DFT (LDA) run on PtPdSn4 (P4/mmm, no. 123), substitutional Au impurity at the Pt site (Au(Pt)), 1/4 substitution (remark: doubtful: it includes the strain energy of another functional's geometry) finished: substitution energy E_sub = 1.0 eV
DFT-r2SCAN run on Zr6FeSb2 (P31m), Hf substituting for Zr (14-fold site), 1 in 18 finished: substitution energy E_sub = 0.0 eV
DFT (LDA) run on rhombohedral barium bismuth oxide, substitutional Mo impurity at the Bi site (Mo(Bi)) (site 2 of 2), 1/6 substitution (remark: doubtful: it includes the strain energy of another functional's geometry) finished: substitution energy E_sub = -5.6 eV
DFT-PBEsol run on famatinite (Cu3SbS4), substitutional Re impurity at the Cu site (Re(Cu)) (site 1 of 2), 1/12 substitution finished: substitution energy E_sub = 1.5 eV
DFT-r2SCAN run on TaCo2Al (Fm-3m), Re substituting for Ta, 1 in 8 finished: substitution energy E_sub = 1.3 eV
DFT-PBEsol run on Nb5Te4 (I4/m, no. 87), substitutional Bi impurity at the Nb site (Bi(Nb)) (12-fold site), 1/15 substitution finished: substitution energy E_sub = 2.8 eV
MACE-MPA-0 (machine-learned potential) run on VMn2As (Fm-3m, no. 225), substitutional Ge impurity at the As site (Ge(As)), 1/8 substitution finished: substitution energy E_sub = -0.3 eV
BEEF-vdW run on SnSbTe3 (P21/m, no. 11), substitutional P impurity at the Sb site (P(Sb)), 1/8 substitution finished: substitution energy E_sub = 0.8 eV
DFT-PBEsol run on pyrite-type PbO2 (Pa-3), Ga substituting for Pb, 1 in 8 finished: substitution energy E_sub = -0.3 eV
PET-OMat-S (machine-learned potential) run on AlB6N7 (C2, no. 5), substitutional Si impurity at the B site (Si(B)) (site 3 of 3), 1/24 substitution (remark: doubtful: the cell isn't fully relaxed) finished: substitution energy E_sub = 1.1 eV
DFT-PBEsol run on Sr2Pt3Zn4In (C222), Cd substituting for Zn (site 1 of 3), 1 in 12 finished: substitution energy E_sub = 0.4 eV
DFT-PBEsol run on SrHfZr2N4 (R3m, no. 160), substitutional Pb impurity at the Zr site (Pb(Zr)) (site 2 of 2), 1/8 substitution finished: substitution energy E_sub = 6.8 eV
DFT-PBEsol run on 1T-titanium disulphide, substitutional Nb impurity at the Ti site (Nb(Ti)), 1/9 substitution (remark: doubtful: it includes the strain energy of another functional's geometry) finished: substitution energy E_sub = 0.9 eV
MS1 run on Y6ScGaN8 (R-3m, no. 166), substitutional S impurity at the N site (S(N)) (site 2 of 4), 1/24 substitution (remark: doubtful: it includes the strain energy of another functional's geometry) finished: substitution energy E_sub = 0.2 eV
r2SCAN+D3(BJ) run on MgCd3Te4 (P-43m), Bi substituting for Te, 1 in 16 finished: substitution energy E_sub = 2.4 eV
AM05 run on LaYRu2Zn (Cm), Hf substituting for Y, 1 in 6 (remark: doubtful: it includes the strain energy of another functional's geometry) finished: substitution energy E_sub = 0.1 eV
OFR2 run on C15 Laves phase TaV2, substitutional In impurity at the vanadium site (In(V)), 1/16 substitution (remark: doubtful: it includes the strain energy of another functional's geometry) finished: substitution energy E_sub = 0.5 eV
mBEEF run on ZrPdSi (Pnma, no. 62), substitutional Nb impurity at the Zr site (Nb(Zr)), 1/8 substitution (remark: doubtful: it includes the strain energy of another functional's geometry) finished: substitution energy E_sub = 1.1 eV
DFT-HSE06 run on AuCu3Zn4 (P4/mmm, no. 123), substitutional Sn impurity at the Zn site (Sn(Zn)), 1/16 substitution (remark: doubtful: it relaxed to a cell whose proportions differ from the given one's by over 8%) finished: substitution energy E_sub = 0.6 eV
r2SCAN+SOC run on La4Zn3Si5 (P-6m2), Cu substituting for Zn (site 1 of 2), 1 in 9 (remark: doubtful: it includes the strain energy of another functional's geometry) finished: substitution energy E_sub = 0.2 eV
DFT-HSE06 run on KRhTe2 (R3m, no. 160), substitutional Sn impurity at the Rh site (Sn(Rh)), 1/7 substitution (remark: doubtful: it includes the strain energy of another functional's geometry) finished: substitution energy E_sub = 1.4 eV
DFT-PBEsol run on Ga3VO7 (R3m, no. 160), substitutional Cd impurity at the Ga site (Cd(Ga)), 1/9 substitution finished: substitution energy E_sub = 3.9 eV
DFT-HSE06 run on In2Ga4AlSb7 (Imm2, no. 44), substitutional Sn impurity at the Sb site (Sn(Sb)) (next to 1 Ga and 3 In), 1/14 substitution (remark: doubtful: the cell isn't fully relaxed) finished: substitution energy E_sub = 1.0 eV
SOGGA11 run on CdHgSeTe (P-4m2, no. 115), substitutional As impurity at the Te site (As(Te)) (next to 4 Hg), 1/8 substitution finished: substitution energy E_sub = 1.5 eV
DFT-PBEsol run on NbRhAs2 (Pnma), Co substituting for Rh, 1 in 8 finished: substitution energy E_sub = 0.5 eV
DFT-r2SCAN run on scheelite-type lutetium vanadate (I41/a, no. 88), substitutional Ir impurity at the vanadium site (Ir(V)), 1/4 substitution finished: substitution energy E_sub = 8.1 eV
r2SCAN+D3(BJ)-ATM run on rock-salt silver monobromide (Fm-3m, no. 225), substitutional Cl impurity at the Br site (Cl(Br)), 1/16 substitution finished: substitution energy E_sub = -0.2 eV
DFT-HSE06 run on Mg8Ga (I4/mmm), Cd substituting for Ga, 1 in 8 finished: substitution energy E_sub = 0.1 eV
r2SCAN+D3(BJ) run on Hg4S3Se (P3m1), Sb substituting for Se (site 2 of 2), 1 in 6 finished: substitution energy E_sub = 1.4 eV
DFT (LDA) run on ZrAg5 (P4/mmm, no. 123), substitutional Cd impurity at the Ag site (Cd(Ag)) (site 3 of 3), 1/20 substitution (remark: doubtful: it includes the strain energy of another functional's geometry) finished: substitution energy E_sub = -0.2 eV
optPBE-vdW run on TiMnCoPt (F-43m, no. 216), substitutional Nb impurity at the Ti site (Nb(Ti)), 1/8 substitution (remark: doubtful: it includes the strain energy of another functional's geometry) finished: substitution energy E_sub = 1.0 eV
DFT-HSE06 run on Cu3SbSe4 (Pmn21, no. 31), substitutional Te impurity at the Se site (Te(Se)) (site 1 of 3), 1/16 substitution (remark: doubtful: it includes the strain energy of another functional's geometry) finished: substitution energy E_sub = 0.4 eV